Simulation summary

[ωB97X-D3(BJ)] gaseous BO(OH)⁺, doublet, cation of: hydroxooxoboron: minimum center–ligand bond length r(B–O) = 1.250 angstrom, longest B–O distance from the central atom to a ligand = 1.314 angstrom, angle O-B-O = 175 °